Simulation summary

Within DFT (r2SCAN), monoclinic Co3Ni2Ir2 (No. 12) is found to have a magnetization M of 1.2 Bohr magnetons per atom.

VMnB2 (Pnma) was studied in DFT (r2SCAN), where its magnetization M equals 0.0 Bohr magnetons per atom.

Within DFT (r2SCAN), tetragonal Sc3ZrSn2 (No. 115) is found to have a magnetization M of 0.0 Bohr magnetons per atom.

Within r2SCAN+U, tetragonal PbCoF4 (No. 88) is found to have a magnetization M of 0.0 Bohr magnetons per atom.